{"compound": "Ca2GeO4 (calcium orthogermanate)", "space_group": "Pnma, #62", "system": "point defect La_Ca, 4c site (0.22, 0.25, 0.49), most favorable growth conditions for this defect", "method": "r2SCAN with HSE06 band edges", "defect formation energy with E_F halfway between the VBM and CBM [eV]": -0.66}
{"compound": "MnSc2O4 (1 1 0) surface", "space_group": "Fd-3m, #227", "system": "outermost layer a half layer of O, subsurface a half layer of Sc, a half layer of O and MnScO2, from the bulk band edges", "method": "HSE06", "EA [eV]": 1.72}
{"compound": "MnSiN2 (manganese silicon nitride)", "space_group": "Pna2_1, #33", "system": "point defect V_N^{0}, Wyckoff position 4a at (0.05, 0.59, 0.34), N-rich limit", "method": "r2SCAN", "formation energy [eV]": 4.41}
{"compound": "Sr3Al2As4", "space_group": "C2/c, #15", "system": "V_As migration, ion charge: -3, path: the easiest", "method": "r2SCAN+rVV10 on a learned potential's paths", "migration barrier [eV]": 0.89}
{"compound": "c-boron nitride", "system": "(S_N + V_B) complex", "method": "r2SCAN", "pairing energy (S_N^{1+} + V_B^{0} -> (S_N-V_B)^{1+}, positive = bound) [eV]": 2.49, "pairing energy (S_N^{1+} + V_B^{2-} -> (S_N-V_B)^{1-}, positive = bound) [eV]": 4.17}
{"compound": "La2YRhO6", "space_group": "P21/c", "system": "Rh vacancy", "method": "HSE06", "(2-/3-) charge transition level above the VBM [eV]": 0.60, "(2-/3-) charge transition level below the CBM [eV]": 3.03}
{"compound": "NaCuZrS3", "space_group": "Cmcm", "system": "interstitial H", "method": "HSE06", "remark": "further charges may be stable", "(1+/1-) charge transition level above the VBM [eV]": 1.31, "(1+/1-) charge transition level below the CBM [eV]": 0.09}
{"compound": "GaSb", "system": "S migration by the interstitial mechanism, zinc-blende, charge 0", "method": "RPA+ on r2SCAN's orbitals", "remark": "The final single points moved r2SCAN's barrier by -0.23 eV, so it depends on the k-points, or on which electronic state a run finds", "barrier to long-range migration in 3D [eV]": 0.81}
{"compound": "Ti6Mo2Zn (0 1 0) surface", "space_group": "C2/m, #12", "system": "outermost layer Ti6Mo2Zn, subsurface Ti6Mo2Zn", "method": "r2SCAN", "electron work function [eV]": 4.06}
{"compound": "Ca2LaNbO6", "space_group": "Pc", "system": "Ti on Nb's site", "method": "r2SCAN with HSE06 band edges", "photoluminescence linewidth at 300 K for recombination of a conduction-band electron with the defect in charge state 0 [eV]": 0.69}
{"compound": "Pr5GeSi2 (0 0 1) surface", "space_group": "I4/mcm, #140", "system": "outermost layer a half layer of Ge, subsurface 2 Pr", "method": "r2SCAN", "remark": "4f moments left out", "sphere-integrated magnetic moment of the topmost praseodymium atoms [μB]": 0.09}
{"compound": "WMoS4", "space_group": "P-6m2, #187", "system": "point defect F_S, 2g site at (0, 0, 0.38), under growth conditions most favorable to the defect", "method": "r2SCAN+rVV10 with HSE06 band edges", "E_form at the VBM (q = +1) [eV]": 0.92, "E_form at the VBM (q = 0) [eV]": 1.42, "E_form at the VBM (q = -1) [eV]": 2.78}
{"compound": "BaSr2O3 (10-10) surface", "space_group": "P-3m1, #164", "system": "outermost layer a half layer of BaO, subsurface SrO", "method": "r2SCAN", "position of filled surface states above the valence band edge [eV]": 0.37, "surface LUMO depth below the bulk conduction band minimum [eV]": 0.34, "mean of the two principal surface stresses (tension positive) [N/m]": -0.2}
{"compound": "chalcopyrite CuBSe2", "space_group": "I-42d", "system": "Cu vacancy", "method": "r2SCAN with HSE06 band edges", "(0/1-) charge transition level above the VBM [eV]": 0.07, "(0/1-) charge transition level below the CBM [eV]": 2.33}
{"compound": "Sr3InRhO6", "space_group": "R-3c", "system": "Ce on Sr's site", "method": "r2SCAN with HSE06 band edges", "remark": "further charges may be stable", "number of unpaired electrons (q = +2)": 0.00, "number of unpaired electrons (q = +1)": 1, "number of unpaired electrons (q = 0)": 2}
{"compound": "Pd8Al21", "space_group": "I4_1/a, #88", "system": "point defect V_Pd^{0}, 16f site at (0.1, 0.46, 0.67), Pd-rich conditions", "method": "r2SCAN", "formation energy [eV]": 3.00}
{"compound": "AgInSbS4 (0 1 1) surface", "space_group": "Imma, #74", "system": "outermost layer a half layer of In, subsurface Ag", "method": "r2SCAN", "mean of the two principal surface stresses (tension positive) [N/m]": 0.2}
{"compound": "monoclinic zirconia", "system": "(C_O + Ge_Zr) complex", "method": "HSE06", "remark": "some electrons of C_O–Ge_Zr(-4) may be the host's own", "pairing energy (C_O^{2-} + Ge_Zr^{2-} -> (C_O-Ge_Zr)^{4-}, positive = bound) [eV]": -0.82}
{"compound": "Rb3Tl2I5", "space_group": "C2/m", "system": "interstitial I", "method": "r2SCAN+rVV10 with HSE06 band edges", "number of unpaired electrons (q = +1)": 0.00, "number of unpaired electrons (q = 0)": 1, "number of unpaired electrons (q = -1)": 0.00}
{"compound": "Zn3TeSe2", "space_group": "Cc", "system": "Se vacancy, site 4a at 0.39 0.42 0.13", "method": "r2SCAN+rVV10 with HSE06 band edges", "remark": "further charges may be stable", "(2+/0) charge transition level above the VBM [eV]": 0.94, "(2+/0) charge transition level below the CBM [eV]": 1.34}
{"compound": "Sr2PO3N", "space_group": "Pnma, #62", "system": "point defect C_N", "method": "HSE06", "(1+/0) charge transition level above the VBM [eV]": 1.41, "(1+/0) charge transition level below the CBM [eV]": 3.84, "(0/1-) charge transition level above the VBM [eV]": 2.18, "(0/1-) charge transition level below the CBM [eV]": 3.07}
{"compound": "Ta4Mn3Fe", "space_group": "Pmmm", "system": "(001) surface, ending in TaMn over TaMn and TaMn", "method": "r2SCAN", "electron work function [eV]": 4.85}
{"compound": "Sc2Se2S", "space_group": "C2/m", "system": "Fe on Sc's site, site 4g at 0 0.34 0", "method": "HSE06", "(0/1-) charge transition level above the VBM [eV]": 0.69, "(0/1-) charge transition level below the CBM [eV]": 0.84}
{"compound": "two-layer pseudowollastonite (calcium metasilicate)", "system": "point defect Ca_i, in the growth limit that most favours this defect", "method": "r2SCAN with HSE06 band edges", "E_form at the VBM (q = +2) [eV]": -5.95, "E_form at the VBM (q = 0) [eV]": 5.54}
{"compound": "hexagonal nickel nitride", "system": "dilute point defect O_N", "method": "r2SCAN", "remark": "with a chemical potential of 0.0 eV for the replaced atom", "E_sol relative to the pure solute element [eV]": -0.42}
{"compound": "LaRh3", "space_group": "R-3m", "system": "neutral La vacancy, site 6c at 0 0 0.14, La-rich", "method": "r2SCAN", "formation energy [eV]": 4.04}
{"compound": "TiGeSb", "space_group": "P4/nmm", "system": "(101) surface, ending in Sb over Ge", "method": "r2SCAN", "E_surf [J/m²]": 1.15}
{"compound": "YP5O14 (yttrium pentaphosphate)", "space_group": "C2/c, #15", "system": "point defect V_Y, 4e site at (0, 0.47, 0.25), most favorable growth conditions for the defect", "method": "r2SCAN with HSE06 band edges", "defect formation energy with E_F halfway between the VBM and CBM [eV]": 2.55}
{"compound": "monoclinic copper niobate (0 1 0) surface", "system": "outermost layer a half layer of Cu, subsurface O, O, Nb, O, O, Nb, O, O, Cu and O, from the bulk band edges", "method": "HSE06", "EA [eV]": 3.97}
{"compound": "zircon-type lutetium orthovanadate", "space_group": "I4_1/amd, #141", "system": "point defect H_i", "method": "HSE06", "(1+/0) charge transition level above the VBM [eV]": 3.19, "(1+/0) charge transition level below the CBM [eV]": 1.29}
{"compound": "C6H4CsNO3", "space_group": "P2_1/c, #14", "system": "point defect V_Cs, in equilibrium with the host's decomposition products", "method": "r2SCAN+rVV10 with HSE06 band edges", "remark": "further charges may be stable", "E_form at the VBM (q = 0) [eV]": 2.49, "E_form at the VBM (q = -1) [eV]": 3.85}
{"compound": "MgB7 (magnesium heptaboride)", "space_group": "Imma, #74", "system": "(1 1 0) facet, outermost layer a half layer of Mg, subsurface 2 B", "method": "r2SCAN", "position of filled surface states above the valence band edge [eV]": 0.51, "surface LUMO depth below the bulk conduction band minimum [eV]": 1.04, "mean of the two principal surface stresses (tension positive) [N/m]": 1.1}